Computed values

According to r²SCAN, orthorhombic CoV₂ [Fmmm, orthorhombic] has a density of states within about 0.2 eV of the Fermi level of 1.272 states/eV per atom and a mean Fermi velocity of 2.851 10⁵ m/s.
At the HSE level, hexagonal MoN [P6₃/mmc, hexagonal] (biaxial ε_∥ = +2.4%, (10-10) plane) shows a density of states within about 0.2 eV of the Fermi level of 0.297 states/eV per atom, an energy relative to the unstrained cell of 29.16 meV/atom and a mean in-plane stress, positive in tension of 19.01 GPa.
At the WC level, hexagonal ordered In₀.₅Ga₀.₅ [P-6m2, hexagonal] shows a density of states within about 0.2 eV of the Fermi level of 0.437 states/eV per atom, a mean Fermi velocity of 13.60 10⁵ m/s, a Drude plasma energy (mean over directions) of 10.19 eV, a Drude plasma energy (in the basal plane) of 9.904 eV, a Drude plasma energy (along c) of 10.75 eV and a resistivity times mean free path, ρλ (mean over directions) of 6.979 10⁻¹⁶ Ω m².
According to DFT-LDA, tetragonal Al₂IrRu₃Ti₂ [P4/mmm, tetragonal] has a density of states within about 0.2 eV of the Fermi level of 0.297 states/eV per atom.
According to LAK, hexagonal Cu₃W₄ [P6/mmm, hexagonal] (at the lattice parameters of Nb₄Cu₃) has a density of states within about 0.2 eV of the Fermi level of 0.814 states/eV per atom.
According to r²SCAN, Zr2PdAu3Al2 [P3m1] has a density of states within about 0.2 eV of the Fermi level of 0.492 states/eV per atom.
At the WC level, Ca2Pd2Cd [Immm] shows a density of states within about 0.2 eV of the Fermi level of 0.409 states/eV per atom.
According to MS1, α-Sn [Fd-3m, cubic] (sheared by +4.5% between the [110] and [001] axes) has a density of states within about 0.2 eV of the Fermi level of 0.073 states/eV per atom, an energy relative to the unstrained cell of 6.366 meV/atom and a shear stress of 1.159 GPa.